Computed values

## the transition state of the gas-phase ligand exchange Ni(CH2CHCH2)Cp + SiCl(CH3)3 → NiCpCl + Si(CH2CHCH2)(CH3)3, singlet path
ωB97X-D3(BJ) results
Ni-C distance (breaking bond): 2.06 Å
Ni-C Mayer bond order (breaking bond): 0.56
Si-Cl distance (breaking bond): 3.22 Å
Si-Cl Mayer bond order (breaking bond): 0.05
Ni-Cl distance (forming bond): 2.17 Å
Ni-Cl Mayer bond order (forming bond): 0.86

## transition state of the gas-phase ligand exchange Ni(CH2CHCH2)Cp + Al(C2H5)3 → Ni(C2H5)Cp + Al(CH2CHCH2)(C2H5)2, spin multiplicity 1, reaction step 2/2
ωB97X-D3(BJ) results
remark: spin-contaminated
Ni-C distance (bond that the reaction breaks): 2.90 Å
Ni-C Mayer bond order (bond that the reaction breaks): 0.10
Al-C distance (bond that the reaction breaks): 2.51 Å
Al-C Mayer bond order (bond that the reaction breaks): 0.24
Ni-C distance (bond that the reaction forms): 1.92 Å
Ni-C Mayer bond order (bond that the reaction forms): 0.81

## gas-phase formation of Ni(C2H5)2 and Zn(C2H5)Cl from Ni(C2H5)Cl and Zn(C2H5)2 via ligand exchange
ωB97X-D3(BJ) results
Ni-C distance (new bond in the first product): 1.86 Å
Ni-C Mayer bond order (new bond in the first product): 0.88
Hirshfeld charge on the Ni in the first product: 0.07 e
Zn-Cl distance (new bond in the second product): 2.11 Å
Zn-Cl Mayer bond order (new bond in the second product): 1.02
Hirshfeld charge on the Zn in the second product: 0.50 e